Mg2Ir2Ga3 (C2/m), +2.4% biaxial strain in the (001) plane by TPSS → density of states within about 0.2 eV of the Fermi level 0.395 states/eV per atom
Ga1 Ir2 Zn1 (Fm3̄m) by DFT (LDA) → density of states within about 0.2 eV of the Fermi level 0.236 states/eV per atom, mean Fermi velocity 9.867 10⁵ m/s
Bi3 Ga3 In1 P1 (Pmm2) by DFT-PBEsol → density of states within about 0.2 eV of the Fermi level 0.137 states/eV per atom
Al1 C1 Fe2 Pt1 (P4/mmm) by MS-PBEl (remark: doubtful: the cell isn't fully relaxed) → density of states within about 0.2 eV of the Fermi level 0.638 states/eV per atom, spin polarisation near the Fermi level -23.99 %, largest spin moment on one atom 1.802 μB
cubic KOsO₃ by DFT-r2SCAN → density of states within about 0.2 eV of the Fermi level 0.581 states/eV per atom, shear modulus (Hill average) 115.0 GPa, Young's modulus (Hill average) 293.4 GPa, elastic constant C11 406.5 GPa, elastic constant C12 124.7 GPa, elastic constant C44 100.3 GPa
Se2 Zr3 (I4/mmm), under 4.5 GPa by rVV10 → density of states within about 0.2 eV of the Fermi level 0.462 states/eV per atom
As1 Cu1 O1 Pd1 (P4/nmm), biaxially strained by -0.75% in the (001) plane by DFT-r2SCAN → density of states within about 0.2 eV of the Fermi level 0.529 states/eV per atom, energy relative to the unstrained cell 1.226 meV/atom, mean in-plane stress, positive in tension -1.557 GPa
S4 Sn2 Te2 Zr1 (P3̄m1), under 4 GPa by r2SCAN+rVV10 → density of states within about 0.2 eV of the Fermi level 0.252 states/eV per atom